- (111)-oriented Nd₂TiVO₆ surface (P2₁/c): r²SCAN surface formation energy 1.4 J m⁻²
- BeGeSb2 (I-42d), (211) surface: r2SCAN+rVV10 surface formation energy 0.9 J m⁻²
- (100)-oriented Co₃Ga surface (P4/mmm): r²SCAN surface formation energy 2.1 J m⁻²
- (103)-oriented Ni₃Pd₄Ag surface (P4/mmm): r²SCAN surface formation energy 1.5 J m⁻²
- (010)-oriented Ca₂ScOsO₆ surface (P2₁/c): r²SCAN surface formation energy 1.6 J m⁻²
- (013)-oriented CrCoSi surface (Pnma): r²SCAN surface formation energy 2.5 J m⁻²
- (001)-oriented MnFe₂O₄ surface (Cmcm): r2SCAN+U surface formation energy 1.1 J m⁻²
- Li3NbTe4 (P-43m), (321) surface: r²SCAN (remark: perhaps lowered by a distortion) surface formation energy 0.3 J m⁻²